DFT-HSE06 predicts that the In2Al2BAs5 (11-20) surface (R3m) (4.0 Å film) has an EA of 3.57 eV.
r2SCAN+D3(BJ) gives the MgZn2S2Se (100) surface (Imm2) (9.7 Å film) a surface energy γ of 0.65 J m⁻².
DFT-HSE06 predicts that a neutral vacant Al site (Vac_Al) in ordered In0.6Al0.4As0.2Sb0.8 (C2) (30-atom cell, from the pure elements) (remark: doubtful: it includes the strain energy of another functional's geometry) has a defect formation enthalpy ΔHf of 3.50 eV.
PET-MAD-S 1.6 (machine-learned potential) predicts that the Pt2Pd4In (001) surface (C2/m) (12.5 Å film) has a surface energy γ of 2.15 J m⁻².